Simulation summary

Formula; Symmetry; Theory; V/N [A^3/atom]
Nb₂TaN; Cmmm; HSE; 15